DFT results

1. CsICl2 in R-3m: derived from r²SCAN and from the RPA on the volume (on r²SCAN's orbitals) RPA contraction 5.3 %